Simulation summary

a-GaZnO (Ga:Zn = 1:2), Zn atom (bonded to 5 O; 3.81 Å from the defect) at an O vacancy holding two H (charge 0; as two H on metals; the missing O was bonded to 1 Ga and 3 Zn; nearest metals Ga at 1.7 Å, Zn at 2.2 Å, Zn at 2.4 Å, Zn at 2.5 Å and Zn at 3.3 Å) by HSE06 on r2SCAN geometries (remark: such values missed their lab check; a learned potential made the glass; includes a lasting rearrangement of the glass) => ⁶⁷Zn NMR quadrupolar coupling parameter C_Q -13.6 MHz
a-InZnO (In:Zn = 1:2), Zn atom (bonded to 4 O; to 5 O without the defect; 2.81 Å from the defect) at interstitial H (charge -1; as H on metal; nearest metals Zn at 1.8 Å, In at 1.9 Å, In at 2.3 Å, Zn at 2.8 Å and Zn at 3.2 Å) by HSE06 on r2SCAN geometries (remark: such values missed their lab check; a learned potential made the glass; usually not the lowest form at this charge; includes a lasting rearrangement of the glass) => ⁶⁷Zn NMR quadrupolar coupling parameter C_Q -19.4 MHz
amorphous In-Ga-Zn oxide (In:Ga:Zn = 1:3:6), Zn atom (bonded to 4 O at 1.92 to 1.99 Å), defect-free, quenched sample 7 by DFT-r2SCAN (remark: such values missed their lab check; a learned potential made the glass) => ⁶⁷Zn NMR quadrupolar coupling parameter C_Q 16.0 MHz, electric field gradient asymmetry parameter 0.83
a-InZnO (In:Zn = 2:1), Zn atom (bonded to 4 O at 1.94 to 2.01 Å), quenched, defect-free, sample ID 6 by HSE06 on r2SCAN geometries (remark: such values missed their lab check; a learned potential made the glass) => ⁶⁷Zn NMR quadrupolar coupling parameter C_Q -8.6 MHz
a-InGaZnO4 (low density, 4.75 g/cc), Zn atom (bonded to 4 O; 3.28 Å from the defect) at an O vacancy holding two H (charge 0; as two H on metals; the missing O was bonded to 2 In, 1 Ga and 1 Zn; nearest metals In at 2.0 Å, Ga at 2.3 Å, Zn at 2.6 Å, In at 2.6 Å and Zn at 3.5 Å) by HSE06 on r2SCAN geometries (remark: such values missed their lab check; a learned potential made the glass; includes a lasting rearrangement of the glass) => ⁶⁷Zn NMR quadrupolar coupling parameter C_Q -18.9 MHz
a-In–Ga–Zn–O with cation ratio In:Ga:Zn = 5:1:6, Zn atom (bonded to 4 O; to 5 O without the defect; 2.26 Å from the defect) at interstitial H (charge -1; as a hydroxyl; nearest metals Zn at 2.3 Å, In at 2.5 Å, Ga at 2.8 Å, In at 3.0 Å and Zn at 3.2 Å) by DFT-r2SCAN (remark: such values missed their lab check; a learned potential made the glass; it may ionize in a larger cell; metals trap two of the electrons, and in HSE06 such forms are almost never as stable as charge +1; includes a lasting rearrangement of the glass) => ⁶⁷Zn NMR quadrupolar coupling parameter C_Q 25.5 MHz, electric field gradient asymmetry parameter 0.21
a-GaZnO (Ga:Zn = 5:1), Zn atom (bonded to 4 O at 1.95 to 2.02 Å), quenched, defect-free, sample ID 6 by HSE06 on r2SCAN geometries (remark: such values missed their lab check; a learned potential made the glass) => ⁶⁷Zn NMR quadrupolar coupling parameter C_Q -10.1 MHz
a-GaZnO (Ga:Zn = 2:1), Zn atom (bonded to 4 O; 2.47 Å from the defect) at interstitial H (charge +1; as a hydroxyl; nearest metals Ga at 2.3 Å, Zn at 2.5 Å, Zn at 2.5 Å, Ga at 2.9 Å and Ga at 3.1 Å) by HSE06 on r2SCAN geometries (remark: such values missed their lab check; a learned potential made the glass) => ⁶⁷Zn NMR quadrupolar coupling parameter C_Q -18.2 MHz
a-GaZnO (Ga:Zn = 1:5), Zn atom (bonded to 4 O at 1.89 to 2.20 Å), quenched, defect-free, sample ID 3 by HSE06 on r2SCAN geometries (remark: such values missed their lab check; a learned potential made the glass; the sign means little, as η is near 1) => ⁶⁷Zn NMR quadrupolar coupling parameter C_Q 28.7 MHz
a-In–Ga–Zn–O with cation ratio In:Ga:Zn = 2:1:3, Zn atom (bonded to 4 O; 2.95 Å from the defect) at an O vacancy holding two H (charge +2; as one H on metal and a hydroxyl; the missing O was bonded to 3 In and 1 Zn; nearest metals In at 2.1 Å, In at 2.1 Å, Zn at 2.5 Å, In at 2.6 Å and Zn at 3.2 Å) by DFT-r2SCAN (remark: such values missed their lab check; a learned potential made the glass) => ⁶⁷Zn NMR quadrupolar coupling parameter C_Q 39.0 MHz, electric field gradient asymmetry parameter 0.54
a-In–Ga–Zn–O with cation ratio In:Ga:Zn = 1:1:4, Zn atom (bonded to 4 O; 3.39 Å from the defect) at interstitial H (charge +1; as a hydroxyl; nearest metals Zn at 2.4 Å, Ga at 2.4 Å, Zn at 2.6 Å, In at 2.7 Å and Ga at 3.3 Å) by DFT-r2SCAN (remark: such values missed their lab check; a learned potential made the glass; includes a lasting rearrangement of the glass) => ⁶⁷Zn NMR quadrupolar coupling parameter C_Q 33.5 MHz, electric field gradient asymmetry parameter 0.20
amorphous In-Zn oxide (In:Zn = 1:1), Zn atom (bonded to 4 O; 3.83 Å from the defect) at interstitial H (charge +1; as a hydroxyl; nearest metals In at 2.6 Å, In at 2.7 Å, In at 2.8 Å, Zn at 3.0 Å and In at 3.1 Å) by DFT-r2SCAN (remark: such values missed their lab check; a learned potential made the glass) => ⁶⁷Zn NMR quadrupolar coupling parameter C_Q -25.7 MHz, electric field gradient asymmetry parameter 0.76
a-GaZnO (Ga:Zn = 1:1), Zn atom (bonded to 4 O at 1.95 to 2.13 Å), quenched, defect-free, sample ID 6 by HSE06 on r2SCAN geometries (remark: such values missed their lab check; a learned potential made the glass) => ⁶⁷Zn NMR quadrupolar coupling parameter C_Q 19.0 MHz
a-InZnO (In:Zn = 1:3), Zn atom (bonded to 4 O; 3.05 Å from the defect) at interstitial H (charge +1; as a hydroxyl; nearest metals Zn at 2.4 Å, Zn at 2.5 Å, Zn at 2.7 Å, In at 2.8 Å and Zn at 3.0 Å) by DFT-r2SCAN (remark: such values missed their lab check; a learned potential made the glass) => ⁶⁷Zn NMR quadrupolar coupling parameter C_Q -15.7 MHz, electric field gradient asymmetry parameter 0.53
amorphous In-Zn oxide (In:Zn = 1:5), Zn atom (bonded to 4 O at 1.93 to 2.00 Å), defect-free, quenched sample 5 by DFT-r2SCAN (remark: such values missed their lab check; a learned potential made the glass) => ⁶⁷Zn NMR quadrupolar coupling parameter C_Q -16.3 MHz, electric field gradient asymmetry parameter 0.65
amorphous In-Ga-Zn oxide (In:Ga:Zn = 2:1:2), Zn atom (bonded to 4 O; 2.95 Å from the defect) at interstitial H (charge +1; as a hydroxyl; nearest metals Ga at 2.4 Å, Zn at 2.4 Å, Ga at 2.9 Å, Zn at 3.0 Å and In at 3.3 Å) by LAK on r2SCAN geometries (remark: such values missed their lab check; a learned potential made the glass) => ⁶⁷Zn NMR quadrupolar coupling parameter C_Q 22.8 MHz